Calculated properties

- (101)-oriented alpha-cristobalite SiO<sub>2</sub> with 4.9 Q3 Si-OH surface sites per nm², gain peak (mostly the bend of OH bonded to Si) in the infrared difference spectrum (after less before, reacting groups only, field normal to the surface, 20 cm-1 line width) of the step O-HfI3* + NH3 → O-HfI2(NH2)* + HI (earlier: HfI4 binds at O-H and loses I as HI), slab model with a cell area of 1.6 nm²: r²SCAN+rVV10 (remark: such values missed their lab check in r2SCAN+rVV10; the product may have lower forms) wave number (harmonic) 1124 cm^-1